Task: estimate the r²SCAN-D4/SMD//B3LYP-D4 result for Si–Si bond oxidation in Si(OH)3-SiH2OH (Si cluster model) by aqueous HO2⁻ (3 further explicit waters, etchant at 1 mol/L, multistep oxidation) (remark: this method missed its lab check; rough, as its top isn't a saddle).
Answer: Gibbs energy barrier at 25 °C (largest rise from the reactants or any minimum reached first) 30.1 kJ/mol and log10 of the Eyring rate per bond in s⁻¹ (25 °C, 1 mol/L of etchant) 7.5

Q: What does PBE0-D3(BJ)/SMD//B3LYP-D4 give for the Ge-Ge bond-breaking attack of OH⁻(aq) on the GeH(GeH3)2-GeH3 cluster model of germanium (3 further explicit waters, etchant at 1 mol/L, direct path with no adduct) (remark: this method missed its lab check; ωB97M-V's barriers for Ge and SiGe are far above those from measured etch rates)?
A: The Gibbs energy barrier at 25 °C (largest rise from the reactants or any minimum reached first) is 113.0 kJ/mol and the log10 of the Eyring rate per bond in s⁻¹ (25 °C, 1 mol/L of etchant) is -7.0.

Q: What does ωB97M-V/C-PCM//B3LYP-D4 give for the Ge-Ge bond-breaking attack of OH⁻(aq) on the GeF3-GeH3 cluster model of germanium (3 further explicit waters, etchant at 1 mol/L, associative path) (remark: this method missed its lab check; ωB97M-V's barriers for Ge and SiGe are far above those from measured etch rates)?
A: The Gibbs energy barrier at 25 °C (largest rise from the reactants or any minimum reached first) is 128.2 kJ/mol and the log10 of the Eyring rate per bond in s⁻¹ (25 °C, 1 mol/L of etchant) is -9.7.

Q: What does PBE0-D3(BJ)/SMD//B3LYP-D4 give for the aqueous oxidation of the Si-Si bond of Si(OH)3-SiH3 (a cluster model of silicon) by H2O2 (1 further explicit water, etchant at 1 mol/L, multistep oxidation) (remark: this method missed its lab check)?
A: The Gibbs energy barrier at 25 °C (largest rise from the reactants or any minimum reached first) is 106.1 kJ/mol and the log10 of the Eyring rate per bond in s⁻¹ (25 °C, 1 mol/L of etchant) is -5.8.

Q: What does PBE0-D3(BJ)/SMD//B3LYP-D4 give for the cleavage of the Al–O bond by HCl in water for the Al(OH)2(H2O)-OAl(OH)2(H2O) cluster model of Al2O3 (3 further explicit waters, etchant at 1 mol/L, its parts already together, a path on which the metal first binds the new group) (remark: this method missed its lab check; the metal has fewer neighbors than in many solids, so may react far more easily than its film; the metal may hold too few waters; ωB97M-V's barriers on metals are below measured ones; forms with a further bridge, which can be much lower, were left out)?
A: The Gibbs energy barrier at 25 °C (largest rise from the reactants or any minimum reached first) is 56.8 kJ/mol and the log10 of the Eyring rate per bond in s⁻¹ (25 °C, 1 mol/L of preassociated etchant) is 2.8.

Task: estimate the r²SCAN-D4/SMD//B3LYP-D4 result for the aqueous oxidation of the Si-H bond of Si(SiH3)3-H (a cluster model of silicon) by H2O2 with NH3 (3 further explicit waters, etchant at 1 mol/L, its parts already together, multistep oxidation) (remark: this method missed its lab check).
Answer: Gibbs energy barrier at 25 °C (largest rise from the reactants or any minimum reached first) 76.9 kJ/mol and log10 of the Eyring rate per bond in s⁻¹ (25 °C, 1 mol/L of preassociated etchant) -0.7

Q: What does LC-ωPBE-D3(BJ)/SMD//B3LYP-D4 give for the aqueous cleavage of the Si-H bond of Si(SiH3)(PH2)(OH)-H (a cluster model of silicon with phosphorus) by HF (3 further explicit waters, etchant at 1 mol/L, associative path) (remark: this method missed its lab check)?
A: The Gibbs energy barrier at 25 °C (largest rise from the reactants or any minimum reached first) is 68.3 kJ/mol and the log10 of the Eyring rate per bond in s⁻¹ (25 °C, 1 mol/L of etchant) is 0.8.

Q: What does ωB97M-V/SMD//B3LYP-D4 give for the wet-etch step in which aqueous HF2⁻ breaks the Si-N bond of the SiCN cluster model Si(OH)3-NHSi(CH3)3 (3 further explicit waters, etchant at 1 mol/L, associative path) (remark: this method missed its lab check; ωB97M-V's Si-N barriers are far below those from measured etch rates)?
A: The Gibbs energy barrier at 25 °C (largest rise from the reactants or any minimum reached first) is 44.6 kJ/mol, the log10 of the Eyring rate per bond in s⁻¹ (25 °C, 1 mol/L of etchant) is 5.0 and the log10 of the second-order Eyring rate constant per bond in L mol⁻¹ s⁻¹ (25 °C, dilute limit) is 5.0.

Q: What does LC-ωPBE-D3(BJ)/SMD//B3LYP-D4 give for Si-N bond breaking in silicon nitride (modeled by the cluster Si(OH)3-NHSiH3) by an aqueous etchant of HF plus H3PO4 (3 further explicit waters, etchant at 1 mol/L, its parts already together, associative path) (remark: this method missed its lab check; ωB97M-V's Si-N barriers are far below those from measured etch rates)?
A: The Gibbs energy barrier at 25 °C (largest rise from the reactants or any minimum reached first) is 44.4 kJ/mol and the log10 of the Eyring rate per bond in s⁻¹ (25 °C, 1 mol/L of preassociated etchant) is 5.0.

Task: estimate the ωB97M-V/SMD//B3LYP-D4 result for the aqueous cleavage of the Ge-Ge bond of GeH2(GeH3)-GeH3 (a cluster model of germanium) by water (helped by F⁻) (3 further explicit waters, etchant at 1 mol/L, direct path with no adduct) (remark: this method missed its lab check; ωB97M-V's barriers for Ge and SiGe are far above those from measured etch rates).
Answer: Gibbs energy barrier at 25 °C (largest rise from the reactants or any minimum reached first) 150.9 kJ/mol, log10 of the Eyring rate per bond in s⁻¹ (25 °C, 1 mol/L of etchant) -13.6 and log10 of the second-order Eyring rate constant per bond in L mol⁻¹ s⁻¹ (25 °C, dilute limit) -13.6

Task: estimate the DLPNO-CCSD(T)/CBS//B3LYP-D4 plus ωB97M-V/SMD solvation result for the hydrolytic cleavage of the Si–H bond in Si(SiH3)(OH)2-H (a cluster representing silicon) in liquid water (3 further explicit waters, in pure water, associative path) (remark: this method missed its lab check).
Answer: Gibbs energy barrier at 25 °C (largest rise from the reactants or any minimum reached first) 106.2 kJ/mol and log10 of the Eyring rate per bond in s⁻¹ (25 °C, in pure water) -5.8

Q: What does ωB97M-V/C-PCM//B3LYP-D4 give for the aqueous cleavage of the Si-Si bond of SiH(OSiH3)2-SiH3 (a cluster model of silicon's native oxide) by water (3 further explicit waters, in pure water, associative path) (remark: this method missed its lab check)?
A: The Gibbs energy barrier at 25 °C (largest rise from the reactants or any minimum reached first) is 111.2 kJ/mol and the log10 of the Eyring rate per bond in s⁻¹ (25 °C, in pure water) is -6.7.

Q: What does PBE0-D3(BJ)/SMD//B3LYP-D4 give for the oxidation of the Si–Ge bond in the SiGe cluster model SiH(OH)2-GeH3 by HO2⁻ in water (3 further explicit waters, etchant at 1 mol/L, an alternative to the lowest path found, multistep oxidation) (remark: this method missed its lab check; ωB97M-V's barriers for Ge and SiGe are far above those from measured etch rates)?
A: The Gibbs energy barrier at 25 °C (largest rise from the reactants or any minimum reached first) is 47.1 kJ/mol.

Task: estimate the ωB97M-V/SMD//B3LYP-D4 result for the Ga-Sb bond-breaking step in wet etching of GaSb (modeled by the GaCl2(H2O)-SbH2 cluster) by liquid water (3 further explicit waters, in pure water, hydrolysis) (remark: this method missed its lab check; the metal has fewer neighbors than in many solids, so may react far more easily than its film; the metal may hold too few waters; ωB97M-V's barriers on metals are below measured ones).
Answer: Gibbs energy barrier at 25 °C (largest rise from the reactants or any minimum reached first) 96.2 kJ/mol and log10 of the Eyring rate per bond in s⁻¹ (25 °C, in pure water) -4.1

Q: What does PBE0-D3(BJ)/SMD//B3LYP-D4 give for the cleavage of the Si–N bond by H3PO4 in water for the Si(NH2)3-NHSi(CH3)3 cluster model of SiCN (3 further explicit waters, etchant at 1 mol/L, associative path) (remark: this method missed its lab check; probably overstates the barrier, as another protonated group would leave first; ωB97M-V's Si-N barriers are far below those from measured etch rates)?
A: The Gibbs energy barrier at 25 °C (largest rise from the reactants or any minimum reached first) is 48.8 kJ/mol and the log10 of the Eyring rate per bond in s⁻¹ (25 °C, 1 mol/L of etchant) is 4.2.

Task: estimate the ωB97M-V/SMD//B3LYP-D4 result for the aqueous cleavage of the Si-N bond of Si(NHSiH3)(OSiH3)(OH)-NHSiH3 (a cluster model of silicon oxynitride) by HF with H3O⁺ (3 further explicit waters, etchant at 1 mol/L, its parts already together, associative path) (remark: this method missed its lab check; ωB97M-V's Si-N barriers are far below those from measured etch rates).
Answer: Gibbs energy barrier at 25 °C (largest rise from the reactants or any minimum reached first) 26.6 kJ/mol and log10 of the Eyring rate per bond in s⁻¹ (25 °C, 1 mol/L of preassociated etchant) 8.1

Task: estimate the r²SCAN-D4/SMD//B3LYP-D4 result for Si-Ge bond oxidation by CH3CO3H(aq) (SiGe under native oxide, cluster model Si(OSiH3)(GeH3)2-GeH3) (3 further explicit waters, etchant at 1 mol/L, an alternative to the lowest path found, multistep oxidation) (remark: this method missed its lab check; ωB97M-V's barriers for Ge and SiGe are far above those from measured etch rates).
Answer: Gibbs energy barrier at 25 °C (largest rise from the reactants or any minimum reached first) 77.8 kJ/mol

Task: estimate the PBE0-D3(BJ)/SMD//B3LYP-D4 result for the aqueous cleavage of the Si-N bond of Si(NH2)(OH)2-NHSiH3 (a cluster model of silicon nitride) by F⁻ (3 further explicit waters, etchant at 1 mol/L, associative path) (remark: this method missed its lab check; ωB97M-V's Si-N barriers are far below those from measured etch rates).
Answer: Gibbs energy barrier at 25 °C (largest rise from the reactants or any minimum reached first) 65.3 kJ/mol and log10 of the Eyring rate per bond in s⁻¹ (25 °C, 1 mol/L of etchant) 1.3

Task: estimate the ωB97M-V/C-PCM//B3LYP-D4 result for the aqueous cleavage of the Si-C bond of Si(CH2SiH3)2(OH)-CH2SiH3 (a cluster model of SiC or SiCO) by HF2⁻ (3 further explicit waters, etchant at 1 mol/L, associative path) (remark: this method missed its lab check).
Answer: Gibbs energy barrier at 25 °C (largest rise from the reactants or any minimum reached first) 148.7 kJ/mol and log10 of the Eyring rate per bond in s⁻¹ (25 °C, 1 mol/L of etchant) -13.3

Task: estimate the ωB97M-V/C-PCM//B3LYP-D4 result for the rupture of the Si–N linkage upon OH⁻ attack on Si(NH2)2(OH)–N(SiH3)2 (a molecular model of silicon nitride) in aqueous media (3 further explicit waters, etchant at 1 mol/L, associative path) (remark: this method missed its lab check; ωB97M-V's Si-N barriers are far below those from measured etch rates).
Answer: Gibbs energy barrier at 25 °C (largest rise from the reactants or any minimum reached first) 59.2 kJ/mol and log10 of the Eyring rate per bond in s⁻¹ (25 °C, 1 mol/L of etchant) 2.4

Task: estimate the ωB97M-V/C-PCM//B3LYP-D4 result for the cleavage of the Si–Ge bond by HF in water for the SiH2(OH)-GeH3 cluster model of SiGe (3 further explicit waters, etchant at 1 mol/L, associative path) (remark: this method missed its lab check; ωB97M-V's barriers for Ge and SiGe are far above those from measured etch rates).
Answer: Gibbs energy barrier at 25 °C (largest rise from the reactants or any minimum reached first) 69.6 kJ/mol and log10 of the Eyring rate per bond in s⁻¹ (25 °C, 1 mol/L of etchant) 0.6

Q: What does ωB97M-V/SMD//B3LYP-D4 give for the aqueous-phase hydrolysis of the Sn-O linkage by H3O⁺ in the Sn(OH)3-OSn(OH)3 cluster representing SnO2 (4 further explicit waters, etchant at 1 mol/L, hydrolysis) (remark: this method missed its lab check; the metal has fewer neighbors than in many solids, so may react far more easily than its film; the metal may hold too few waters; ωB97M-V's barriers on metals are below measured ones; forms with a further bridge, which can be much lower, were left out)?
A: The Gibbs energy barrier at 25 °C (largest rise from the reactants or any minimum reached first) is 41.4 kJ/mol and the log10 of the Eyring rate per bond in s⁻¹ (25 °C, 1 mol/L of etchant) is 5.5.

Task: estimate the PBE0-D3(BJ)/SMD//B3LYP-D4 result for H3PO4-promoted Si–N hydrolysis of the silicon nitride model cluster Si(NH2)(OH)2-N(SiH3)2 in water (3 further explicit waters, etchant at 1 mol/L, associative path) (remark: this method missed its lab check; ωB97M-V's Si-N barriers are far below those from measured etch rates).
Answer: Gibbs energy barrier at 25 °C (largest rise from the reactants or any minimum reached first) 34.0 kJ/mol and log10 of the Eyring rate per bond in s⁻¹ (25 °C, 1 mol/L of etchant) 6.8

Task: estimate the ωB97M-V/SMD//B3LYP-D4 result for Si–N bond cleavage by HF at Si(NH2)2-NH in the Si(NH2)2NH(SiH2NH)2 ring (silicon nitride cluster model) in aqueous solution (3 further explicit waters, etchant at 1 mol/L, associative path) (remark: this method missed its lab check; probably overstates the barrier, as another protonated group would leave first; ωB97M-V's Si-N barriers are far below those from measured etch rates).
Answer: Gibbs energy barrier at 25 °C (largest rise from the reactants or any minimum reached first) 45.9 kJ/mol and log10 of the Eyring rate per bond in s⁻¹ (25 °C, 1 mol/L of etchant) 4.7

Q: What does LC-ωPBE-D3(BJ)/SMD//B3LYP-D4 give for Si–O bond cleavage in SiF3-OSi(OH)2F (a cluster model of SiO2) by F⁻ in aqueous solution (3 further explicit waters, etchant at 1 mol/L, associative path) (remark: this method missed its lab check)?
A: The Gibbs energy barrier at 25 °C (largest rise from the reactants or any minimum reached first) is 43.5 kJ/mol and the log10 of the Eyring rate per bond in s⁻¹ (25 °C, 1 mol/L of etchant) is 5.2.

Task: estimate the PBE0-D3(BJ)/SMD//B3LYP-D4 result for Si nitride Si-N scission by H2SO4 (Si(NH2)3-N(SiH3)2 cluster, aqueous phase) (3 further explicit waters, etchant at 1 mol/L, its parts already together, associative path) (remark: this method missed its lab check; probably overstates the barrier, as another protonated group would leave first; ωB97M-V's Si-N barriers are far below those from measured etch rates).
Answer: Gibbs energy barrier at 25 °C (largest rise from the reactants or any minimum reached first) 76.5 kJ/mol and log10 of the Eyring rate per bond in s⁻¹ (25 °C, 1 mol/L of preassociated etchant) -0.6

Q: What does DLPNO-CCSD(T)/CBS//B3LYP-D4 plus ωB97M-V/SMD solvation give for aqueous-phase Si–O bond rupture by HF2⁻ in a strained SiO2 model (Si(OH)2-O unit of the Si(OH)2O(SiH2O) ring) (3 further explicit waters, etchant at 1 mol/L, associative path) (remark: this method missed its lab check)?
A: The Gibbs energy barrier at 25 °C (largest rise from the reactants or any minimum reached first) is 26.3 kJ/mol and the log10 of the Eyring rate per bond in s⁻¹ (25 °C, 1 mol/L of etchant) is 8.2.

Q: What does r²SCAN-D4/SMD//B3LYP-D4 give for the acid-hydrolytic rupture of the Si–N linkage of Si(NHSiH3)2(NH2)-NHSiH3 (a molecular model of silicon nitride) by H3O⁺ in aqueous media (3 further explicit waters, etchant at 1 mol/L, associative path) (remark: this method missed its lab check; ωB97M-V's Si-N barriers are far below those from measured etch rates)?
A: The Gibbs energy barrier at 25 °C (largest rise from the reactants or any minimum reached first) is 34.6 kJ/mol and the log10 of the Eyring rate per bond in s⁻¹ (25 °C, 1 mol/L of etchant) is 6.7.

Q: What does PBE0-D3(BJ)/SMD//B3LYP-D4 give for the aqueous oxidation of the Si-H bond of SiH(SiH3)2-H (a cluster model of silicon) by H2O2 with H3O⁺ (3 further explicit waters, etchant at 1 mol/L, its parts already together, one-step oxidation) (remark: this method missed its lab check)?
A: The Gibbs energy barrier at 25 °C (largest rise from the reactants or any minimum reached first) is 118.4 kJ/mol and the log10 of the Eyring rate per bond in s⁻¹ (25 °C, 1 mol/L of preassociated etchant) is -7.9.

Q: What does LC-ωPBE-D3(BJ)/SMD//B3LYP-D4 give for the HF2⁻ pathway for Si–N cleavage of the SiO_xN_y model cluster Si(OSiH3)3-NHSiH3 in water (3 further explicit waters, etchant at 1 mol/L, associative path) (remark: this method missed its lab check; ωB97M-V's Si-N barriers are far below those from measured etch rates)?
A: The Gibbs energy barrier at 25 °C (largest rise from the reactants or any minimum reached first) is 54.0 kJ/mol and the log10 of the Eyring rate per bond in s⁻¹ (25 °C, 1 mol/L of etchant) is 3.3.

Task: estimate the PBE0-D3(BJ)/SMD//B3LYP-D4 result for the Ge-Ge bond-breaking attack of HF2⁻(aq) on the GeH(GeH3)(OH)-GeH3 cluster model of germanium (3 further explicit waters, etchant at 1 mol/L, an alternative to the lowest path found, associative path) (remark: this method missed its lab check; rough, as a constrained structure stands in for a saddle; ωB97M-V's barriers for Ge and SiGe are far above those from measured etch rates).
Answer: Gibbs energy barrier at 25 °C (largest rise from the reactants or any minimum reached first) 126.7 kJ/mol

Q: What does DLPNO-CCSD(T)/CBS//B3LYP-D4 plus ωB97M-V/SMD solvation give for the aqueous cleavage of the Si-Si bond of SiH3-SiH3 (a cluster model of silicon) by water (3 further explicit waters, in pure water, direct path with no adduct) (remark: this method missed its lab check)?
A: The Gibbs energy barrier at 25 °C (largest rise from the reactants or any minimum reached first) is 149.2 kJ/mol and the log10 of the Eyring rate per bond in s⁻¹ (25 °C, in pure water) is -13.3.